Compound & Case & Theory & Remark & Electronic reaction energy ΔE$_r$ [eV] & Reaction Gibbs energy at 200 °C with all gaseous species at partial pressures of 1 bar [eV] & Reaction Gibbs energy at 300 °C with all gaseous species at partial pressures of 1 bar [eV] & Reaction Gibbs energy at 400 °C with all gaseous species at partial pressures of 1 bar [eV] \\
\hline
balanced reaction Mo(CH$_2$CHCH$_2$)$_4$(g) + 2 CH$_3$CH(CH$_3$)OH(g) ⟶ Mo(s) + 4 CH$_3$CHCH$_2$(g) + 2 CH$_3$C(CH$_3$)O(g) & - & optB88-vdW//rev-vdW-DF2 & this method missed its lab check, putting depositions too far uphill & -0.65 & -4.00 & -4.63 & -5.26 \\
reaction Ru(EtCp)(dmpd)(g) + 22/3 H2(g) → Ru(s) + 16/3 C2H4(g) + 10/3 CH4(g) & dmpd: 2,4-dimethylpentadienyl & optB88-vdW//rev-vdW-DF2 & this method missed its lab check, putting depositions too far uphill & -1.74 & -2.24 & -2.52 & -2.77 \\
MoSi$_2$ deposition via MoI$_4$(g) + 3 SiH$_3$N(CH$_3$)$_2$(g) → MoSi$_2$(s) + SiI$_4$(g) + 3 HN(CH$_3$)$_2$(g) + 3 H$_2$(g) & - & r2SCAN+rVV10//rev-vdW-DF2 & this method missed its lab check, putting depositions too far uphill & -2.47 & -3.70 & -3.98 & -4.25 \\
reaction NiCp2(g) + SiH3N(CH3)2(g) → NiSi(s) + 2 CpH(g) + CH3NCH2(g) + H2(g) & - & optB88-vdW//rev-vdW-DF2 & this method missed its lab check, putting depositions too far uphill & -0.48 & -1.83 & -2.09 & -2.34 \\
reaction Ir(EtCp)(chd)(g) + 13/2 N2H4(g) → Ir(s) + 13 HCN(g) + 15 H2(g) & chd: 1,3-cyclohexadiene & optB88-vdW//rev-vdW-DF2 & this method missed its lab check, putting depositions too far uphill & 13.83 & -4.20 & -7.09 & -10.03 \\
reaction Rh(C2H4)2(acac)(g) + 7 O2(g) → Rh(s) + 7 CO2(g) + 2 CO(g) + 15/2 H2(g) & acac: acetylacetonate & rev-vdW-DF2 & this method missed its lab check, putting depositions too far uphill & -24.66 & -30.94 & -31.97 & -33.02 \\
the reaction Ni(iPr-amd)2(g) + 6 SiH2Cl2(g) → NiSi2(s) + 2 CH3CH(CH3)NC(CH3)NC(CH3)CH3(g) + 4 SiHCl3(g) + 5 H2(g) & iPr-amd: N,N'-diisopropylacetamidinate & optB88-vdW//rev-vdW-DF2 & this method missed its lab check, putting depositions too far uphill & -0.35 & -3.20 & -3.69 & -4.19 \\
net reaction SiH$_4$ → Si + 2 H$_2$ (solid Si, gas-phase SiH$_4$ and H$_2$) & - & RPBE//rev-vdW-DF2 & not checked against measurements & 0.00 & -0.51 & -0.60 & -0.70 \\